DFT results

| Compound | Symmetry | System | Functional | Remark | Substitution energy E_sub [eV] |
|---|---|---|---|---|---|
| SrCu2O3 | Pmmn | Br substituting for O (6-fold site), 1 in 24 | PBEsol | - | 3.28 |
| orthorhombic magnesium silicon nitride | Pna2_1 | Cl_N center (site 2 of 2), 1 out of 16 | vdW-DF-cx | doubtful: it includes the strain energy of another functional's geometry | 5.05 |
| WAl5 | P6322 | Hf substituting for W, 1 in 6 | r2SCAN | - | 0.11 |
| Ti5Co3 | P4/mmm | Ni_Co center (13-fold site), 1 out of 12 | r2SCAN | - | 0.16 |
| BaPdAg | P-6m2 | Pt_Ag center, 1 out of 12 | BEEF-vdW | doubtful: it includes the strain energy of another functional's geometry | -0.65 |
| TaVCrC2 | R3m | Si_C center (next to 3 Ta and 3 V), 1 out of 14 | HSE06 | - | 3.34 |
| ScFeC2 | P4/nmm | Mo_Fe center, 1 out of 8 | PET-OMat-S (machine-learned potential) | - | 1.38 |
| Pt4Ag5 | I4/mmm | Zn_Pt center, 1 out of 12 | r²SCAN-L | doubtful: it includes the strain energy of another functional's geometry | -0.92 |
| Ga5Al3As6Sb2 | Pm | Se_Sb center (next to 1 Al and 3 Ga), 1 out of 4 | r²SCAN+D3(BJ)-ATM | doubtful | -0.07 |
| CuHg2BSe4 | I-4 | Al_B center, 1 out of 5 | PBEsol+D3(BJ) | doubtful: it includes the strain energy of another functional's geometry | -1.64 |
| NiAs-type scandium monotelluride | P6_3/mmc | Hf_Sc center, 1 out of 24 | PBEsol | - | 1.44 |
| Mg6Ga5N | R-3c | Si_Ga center (10-fold site), 1 out of 10 | HSE06 | - | 0.70 |
| Hf3Zn3N | Fd-3m | Ta_Hf center, 1 out of 12 | PBEsol | - | 0.60 |
| BaY2O4 (barium yttrium oxide) | Cmcm | F_O center (next to 2 Y), 1 out of 16 | SevenNet-0 (machine-learned potential) | - | -0.73 |
| RbK2Ag3Sb2 | R-3m | Zn substituting for Ag, 1 in 12 | r2SCAN | doubtful | 0.76 |
| Ga2AlB2As5 | Cm | Te substituting for B (site 1 of 2), 1 in 12 | WC | doubtful: it includes the strain energy of another functional's geometry | 1.79 |